First-principles data

Task: estimate the r2SCAN meta-GGA result for inverse Heusler Fe2NiSi.
Answer: energy of formation -0.30 eV/atom

Q: What does r2SCAN meta-GGA give for Hf2AgAu (P4mm)?
A: The shear modulus is 61.6 GPa, the Young's modulus is 161 GPa, the Poisson ratio is 0.31, the density is 14.3 g/cm³, the hydrostatic bulk modulus is 140 GPa and the universal anisotropy index is 0.94.

Task: estimate the r2SCAN+rVV10 result for La2H2ICl3 (P3m1).
Answer: band centre from the valence band top (filled shells, I 5p) -1.09 eV, electrons per atom (filled shells, Cl 3p) 5.4 and band centre from the valence band top (filled shells, Cl 3p) -2.71 eV

Q: What does HSE06 hybrid DFT give for tantalite-(Mn) (manganese(II) tantalate)?
A: The computed least direct gap is 3.26 eV and the computed band gap with spin-orbit coupling is 3.12 eV.